According to r2SCAN, AuHf4Si4 [C2/m, No. 12] has a ħω_p (intraband, unscreened) of 3.19 eV, a minimum unscreened plasma energy over polarizations of 3.03 eV, a lowest plasmon energy of 18.60 eV, an αs (opaque sample) of 47 %, a luminous transmittance T_lum for a 10 nm thin film of 25 % and a width of the hyperbolic region of 0.00 eV.
According to r²SCAN+rVV10, CuLa2Se [Cmcm, No. 63] has a ħω_p (intraband, unscreened) of 2.87 eV, a minimum unscreened plasma energy over polarizations of 1.93 eV, a lowest plasmon energy of 11.60 eV, a Q_LSP (−ε′/ε″) at 633 nm of 0.34, an αs (opaque sample) of 46 % and a luminous transmittance T_lum for a 10 nm thin film of 54 %.
At the r2SCAN level, Ca4LaZn5 [P4/mmm, No. 123] shows a ħω_p (intraband, unscreened) of 4.60 eV, a minimum unscreened plasma energy over polarizations of 3.99 eV, a lowest plasmon energy of 11.54 eV, a Q_LSP (−ε′/ε″) at 633 nm of 0.45, an αs (opaque sample) of 33 % and a luminous transmittance T_lum for a 10 nm thin film of 35 %.
According to r²SCAN+rVV10, AsTe3 [R-3m, No. 166] has a ħω_p (intraband, unscreened) of 10.63 eV, a minimum unscreened plasma energy over polarizations of 10.36 eV, a lowest plasmon energy of 5.81 eV, a Q_LSP (−ε′/ε″) at 633 nm of 7.9, an αs (opaque sample) of 4 % and a luminous transmittance T_lum for a 10 nm thin film of 25 %.